DFT results

At the DFT (r2SCAN) level, V3Se4 (C2/m) shows an average distance from Se to its 4 nearest neighbors of 2.533 Å.
According to PBEsol+SOC, the (110) surface of SnAu (Pm-3m) (9.9 Å film) has a near-Fermi-level density of states (DOS, window half-width ≈ 0.2 eV) of 0.463 states/eV per atom.
According to hybrid DFT (HSE06), the (11-20) surface of MgCdHg2Te4 (R3m) (11.5 Å film) has an EA of 3.99 eV.
According to DFT (LDA), Al on the Sn site (Al_Sn) in SnGe2 (I4_1/amd) (1 in 10) has a substitution energy of 0.04 eV.
At the DFT (r2SCAN) level, a CuZrSi(001) slab (Pnma) (7.2 Å film) shows a near-Fermi-level density of states (DOS, window half-width ≈ 0.2 eV) of 0.738 states/eV per atom.
At the r²SCAN+rVV10+SOC level, a Pt3IrSb8(0001) slab (R-3) (7.5 Å film) shows a near-Fermi-level density of states (DOS, window half-width ≈ 0.2 eV) of 0.545 states/eV per atom.
At the hybrid DFT (HSE06) level, an InAu4(100) slab (I4/m) (13.2 Å film) (remark: doubtful: it includes the strain energy of another functional's geometry) shows an E_surf of 0.91 J m-2.
According to DFT (r2SCAN), an AuPdSb2(10-10) slab (P-3m1) (3.7 Å film) has an E_surf of 0.40 J m-2.